DFT results

Formula; Symmetry; Theory; Result
FePd9Te2; P4/mmm; DFT-r2SCAN; formation energy -0.16 eV per atom
Y2Pt3InSi4; No. 115; DFT-r2SCAN; "interband ε2 (3 eV) 15; interband ε2 (5 eV) 8.6"